Simulation summary

compound	space group	functional	remark	ΔE_mix vs. C2/m WTlOBr4 and C2/m WInOBr4 [meV per atom]
triclinic W2TlInO2Br8	P-1, No. 2	BEEF-vdW	doubtful: it includes the strain energy of another functional's geometry	0.453